First-principles data

compound & space group & system & method & E_surf [J/m2] \\
\hline
BePd3 & Cmcm & (021) facet, Pd termination above Be & r2SCAN & 1.69 \\
T-CuLa2O4 & I4/mmm & (001) facet, O termination above La & r2SCAN & 1.30 \\
Ca5Te3O14 & Cmce & (110) surface, ending in Ca over half a plane of Ca2O2 and O & r2SCAN & 1.35 \\
Co2AlB2 & Cmmm & (110) surface, ending in Co over B & r2SCAN & 2.64 \\
Heusler CuAuZn2 & Fm-3m & (100) surface, ending in half a plane of Zn over CuAu & r2SCAN & 1.24 \\
BaO2Sn & P2_1/c & (010) facet, BaSnO termination above O & r2SCAN & 0.26 \\
NdOCl & P4/nmm & (103) surface, ending in Cl over NdO & r2SCAN & 0.67 \\
beta-BiNbO4 & - & (001) facet, O termination above Bi & r2SCAN & 0.61 \\
NSc6Zr2 & C2/c & (010) facet, 4 Sc termination above Sc2Zr2N & r2SCAN & 1.23 \\
PSeTh & P4/nmm & (102) facet, ThP termination above 2 Se & r2SCAN & 0.85 \\
As2Ba2Mg & Cmc2_1 & (130) facet, Ba termination above Mg & r²SCAN+rVV10 & 0.68 \\
Al2Si2Sr & P-3m1 & (10-10) facet, half a layer of Sr termination above AlSi & r2SCAN & 0.93 \\
B2GaIr5Mg2 & P4/mbm & (110) facet, half a layer of Ga termination above MgIr2 & r2SCAN & 1.95 \\
AgAsO4Sr & Cmcm & (010) facet, half a layer of O termination above Ag & r2SCAN & 0.64 \\
Nb2RuPtSn2 & I-42d & (110) surface, ending in Nb2RuPtSn2 over Nb2RuPtSn2 & r2SCAN & 2.06 \\
Al2BiSb & I-42d & (001) facet, half a layer of Al termination above BiSb & r²SCAN+rVV10 & 0.84 \\
Co3Ni7 & C2/m & (010) facet, Co3Ni7 termination above Co3Ni7 & r2SCAN & 2.50 \\
Be13Ca & Fm-3c & (110) facet, half a layer of CaBe termination above Be & r2SCAN & 2.33 \\
Al2Co3Mo & P4/mmm & (103) facet, Al2Co3Mo termination above Al2Co3Mo & r2SCAN & 2.49 \\
AgGaSeTe & Cc & (010) facet, AgTe termination above GaSe & r²SCAN+rVV10 & 0.42 \\
MgV4O8 & C2 & (001) surface, ending in V2O2 over O & r²SCAN+U & 0.79 \\
Cs2PSe5 & P-1 & (001) facet, Se termination above Cs & r²SCAN+rVV10 & 0.27 \\
AgBa6Pd2 & P-31m & (0001) facet, half a layer of Ag termination above 3 Ba & r2SCAN & 0.34 \\
FeKNa2O3 & Pnma & (110) facet, KFeO termination above Na4O4 & r²SCAN+U & 0.72 \\